First-principles data

At the mBEEF level, Zr₂PtPdAl₂ intermetallic [P6̄m2] (at the lattice parameters of Zr₂PtPdGa₂) shows a density of states within about 0.2 eV of the Fermi level of 0.644 states/eV per atom.
According to GGA-PBEsol, BaCuGe₂ (barium copper germanide) [R3̄m] (at the lattice parameters of BaPdGe₂) (remark: doubtful: the average over energy may be far from the value at the Fermi level itself, and can even change the other way) has a density of states within about 0.2 eV of the Fermi level of 0.473 states/eV per atom.
According to vdW-DF, TaCu intermetallic [P6̄m2] has a density of states within about 0.2 eV of the Fermi level of 0.677 states/eV per atom, a mean Fermi velocity of 4.805 10⁵ m/s, a shear modulus (Hill average) of 44.83 GPa, a Young's modulus (Hill average) of 122.3 GPa, an elastic constant C11 of 231.3 GPa and an elastic constant C12 of 171.0 GPa.
At the optB88-vdW level, TaNb₃CN [Cm] (at the lattice parameters of TaMo₃CN) shows a density of states within about 0.2 eV of the Fermi level of 0.648 states/eV per atom.
At the r²SCAN level, Mn₂InGe (manganese indium germanide) [P4/mmm] (remark: doubtful: it relaxed to a cell whose proportions differ from the given one's by over 8%) shows a density of states within about 0.2 eV of the Fermi level of 0.765 states/eV per atom, a mean Fermi velocity of 4.152 10⁵ m/s, a spin polarisation near the Fermi level of -42.12 %, a shear modulus (Hill average) of 10.98 GPa, a Young's modulus (Hill average) of 30.61 GPa and an elastic constant C11 of 73.08 GPa.
According to r2SCAN-L, SrAgSi3 [I4mm] (+2.4% biaxial strain in the (110) plane) has a density of states within about 0.2 eV of the Fermi level of 0.240 states/eV per atom, an energy relative to the unstrained cell of 7.205 meV/atom and a mean in-plane stress, positive in tension of 2.550 GPa.
According to GGA-PBEsol, InPSnS [R3m] has a density of states within about 0.2 eV of the Fermi level of 0.157 states/eV per atom and a mean Fermi velocity of 4.713 10⁵ m/s.
At the r²SCAN level, Zn4Al [Cmmm] shows a density of states within about 0.2 eV of the Fermi level of 0.248 states/eV per atom, a Drude plasma energy (mean over directions) of 7.000 eV and a resistivity times mean free path, ρλ (mean over directions) of 11.88 10⁻¹⁶ Ω m².
According to LDA (VWN), cubic perovskite BaFeO₃ has a density of states within about 0.2 eV of the Fermi level of 0.236 states/eV per atom, a spin polarisation near the Fermi level of -21.16 % and a largest spin moment on one atom of 2.791 μB.
According to HSEsol+SOC, SrNiSiN [P4/nmm] (at the lattice parameters of SrNiGeN) (remark: doubtful) has a density of states within about 0.2 eV of the Fermi level of 0.156 states/eV per atom.
At the BLYP level, Sc₆Ga₂N (scandium gallium nitride) [Fm3̄m] shows a density of states within about 0.2 eV of the Fermi level of 0.849 states/eV per atom.
According to r²SCAN, RhCu₂In intermetallic [P4/mmm] ([001] axis strained uniaxially by -1.2%) has a density of states within about 0.2 eV of the Fermi level of 0.247 states/eV per atom, a mean Fermi velocity of 6.779 10⁵ m/s, an energy relative to the unstrained cell of 0.808 meV/atom and a uniaxial stress, positive in tension of -1.528 GPa.
According to HISS, Li₂AgIn intermetallic [F4̄3m] has a density of states within about 0.2 eV of the Fermi level of 0.281 states/eV per atom and a mean Fermi velocity of 11.99 10⁵ m/s.
According to r2SCAN+rVV10, BaVO2H [P4/mmm] has a density of states within about 0.2 eV of the Fermi level of 0.342 states/eV per atom, a spin polarisation near the Fermi level of 100 % and a largest spin moment on one atom of 1.818 μB.
According to GAM, Ti₂PtS₂Se₄ [P3m1] (at the lattice parameters of Sn₂PtS₂Se₄) has a density of states within about 0.2 eV of the Fermi level of 0.542 states/eV per atom.
According to LDA, NbCo₂Cu intermetallic [Fm3̄m] (biaxially strained by -1.5% in the (001) plane) has a density of states within about 0.2 eV of the Fermi level of 0.353 states/eV per atom, a mean Fermi velocity of 3.770 10⁵ m/s, an energy relative to the unstrained cell of 0.217 meV/atom and a mean in-plane stress, positive in tension of -0.041 GPa.
According to HSE, Nb3B4 [Immm] (-2.4% biaxial strain in the (100) plane) has a density of states within about 0.2 eV of the Fermi level of 0.232 states/eV per atom, an energy relative to the unstrained cell of 25.72 meV/atom and a mean in-plane stress, positive in tension of -17.39 GPa.
According to optB88-vdW, Sc₃AgGa₂ intermetallic [P4/mmm] has a density of states within about 0.2 eV of the Fermi level of 0.805 states/eV per atom.
At the rSCAN level, Y4AgCd [P4/mmm] shows a density of states within about 0.2 eV of the Fermi level of 1.571 states/eV per atom.
According to rSCAN, Zr₆AgGa intermetallic [Pm3̄] has a density of states within about 0.2 eV of the Fermi level of 0.919 states/eV per atom.
At the vdW-DF-C09 level, fcc Ir [Fm-3m] shows a density of states within about 0.2 eV of the Fermi level of 0.924 states/eV per atom and a mean Fermi velocity of 7.912 10⁵ m/s.
At the GGA-PBEsol level, BaPdZn₂ intermetallic [R3̄m] shows a density of states within about 0.2 eV of the Fermi level of 0.608 states/eV per atom, a mean Fermi velocity of 4.883 10⁵ m/s, a shear modulus (Hill average) of 16.48 GPa, a Young's modulus (Hill average) of 44.92 GPa, an elastic constant C11 of 111.3 GPa and an elastic constant C12 of 56.51 GPa.
According to LDA, MgScZr2C [P4/mmm] has a density of states within about 0.2 eV of the Fermi level of 0.664 states/eV per atom.
At the GGA-PBEsol level, TiVNb₆ intermetallic [P4/mmm] shows a density of states within about 0.2 eV of the Fermi level of 1.668 states/eV per atom.
According to GGA-PBEsol, Ru₄RhPt intermetallic [P6̄m2] has a density of states within about 0.2 eV of the Fermi level of 1.050 states/eV per atom, a shear modulus (Hill average) of 152.1 GPa, a Young's modulus (Hill average) of 394.5 GPa, an elastic constant C11 of 567.7 GPa, an elastic constant C12 of 209.9 GPa and an elastic constant C13 of 190.3 GPa.
According to MS-B86bl, Ag₂Al₇ intermetallic [P3̄1m] (remark: doubtful) has a density of states within about 0.2 eV of the Fermi level of 0.304 states/eV per atom.
According to r2SCAN+SOC, diplatinum silicide (Pt₂Si) [I4/mmm] has a density of states within about 0.2 eV of the Fermi level of 0.253 states/eV per atom.
At the HSE12s level, HfNbN₂ (hafnium niobium nitride) [Pmm2] shows a density of states within about 0.2 eV of the Fermi level of 0.460 states/eV per atom and a mean Fermi velocity of 3.690 10⁵ m/s.
According to rev-vdW-DF2, HfNbSi₂As₂ [P4mm] has a density of states within about 0.2 eV of the Fermi level of 0.266 states/eV per atom.
According to r²SCAN, Ca2Rh3Li [R-3m] has a density of states within about 0.2 eV of the Fermi level of 0.624 states/eV per atom, a spin polarisation near the Fermi level of -51.56 % and a largest spin moment on one atom of 0.398 μB.
According to r2SCAN+SOC, MoN [P63/mmc] (+1.2% biaxial strain in the (11-20) plane) has a density of states within about 0.2 eV of the Fermi level of 0.362 states/eV per atom, an energy relative to the unstrained cell of 6.929 meV/atom and a mean in-plane stress, positive in tension of 9.101 GPa.
At the GGA-PBEsol level, NiAs-type scandium monotelluride shows a density of states within about 0.2 eV of the Fermi level of 0.796 states/eV per atom.